Calculated properties

ZrCo2Si2 (space group I4/mmm), -2% [100] uniaxial strain by PET-OMat-S (machine-learned potential) => E(ε) − E(0) 3.680 meV per atom, longitudinal stress in uniaxial tension (+) or compression (−) -4.257 GPa
C10H8N6 (space group P21/c), +3.38% shear strain between [100] and [010] by r2SCAN+D4 => E(ε) − E(0) 0.260 meV per atom, τ_shear 0.245 GPa
MoW2Se4Te2 (space group P3m1), biaxially strained by +1.5% in the (0001) plane, cell otherwise fixed by r2SCAN+D3(BJ) => E(ε) − E(0) 6.238 meV per atom, mean in-plane stress σ∥ (positive = tensile) 2.947 GPa
ZnCd4S5 (space group I-4m2), under biaxial strain of -0.8% in the (001) plane by DFT (LDA) => E(ε) − E(0) 0.595 meV per atom, mean in-plane stress σ∥ (positive = tensile) -0.470 GPa
Al2In2BP5 (space group Cm), biaxially strained by +2.4% in the (010) plane, cell otherwise fixed by DFT-PBEsol => E(ε) − E(0) 14.69 meV per atom, mean in-plane stress σ∥ (positive = tensile) 4.722 GPa
Pb4SnS2Te3 (space group I4mm), under biaxial strain of +1.6% in the (001) plane by PET-OMAD-S (machine-learned potential) => E(ε) − E(0) 5.658 meV per atom, mean in-plane stress σ∥ (positive = tensile) 1.799 GPa
TlBa2PCl2 (space group P-6m2), -1.5% [1-100] uniaxial strain by MACE-MPA-0 (machine-learned potential) => E(ε) − E(0) 0.394 meV per atom, longitudinal stress in uniaxial tension (+) or compression (−) -0.344 GPa
Ir3Ag2Co2 (space group Cm), under biaxial strain of +0.8% in the (001) plane by DFT-r2SCAN (remark: doubtful) => E(ε) − E(0) 1.249 meV per atom, mean in-plane stress σ∥ (positive = tensile) 1.596 GPa
Ag3CuTi4Zr4 (space group Cm), under biaxial strain of -1.5% in the (010) plane by PET-OMat-S (machine-learned potential) => E(ε) − E(0) 3.777 meV per atom, mean in-plane stress σ∥ (positive = tensile) -2.127 GPa
hafnium oxide (HfO2) (space group Pmn21), +1.12% [100]/[010] shear strain by DFT (LDA) => E(ε) − E(0) 0.443 meV per atom, τ_shear 1.177 GPa
ZnBa2F6 (space group I4/mmm), biaxially strained by -3% in the (110) plane, cell otherwise fixed by DFT-PBEsol => E(ε) − E(0) 14.84 meV per atom, mean in-plane stress σ∥ (positive = tensile) -4.992 GPa
rock-salt GaN (space group Fm-3m), +1.5% biaxial strain in the (110) plane by N12 => E(ε) − E(0) 6.234 meV per atom, mean in-plane stress σ∥ (positive = tensile) 7.721 GPa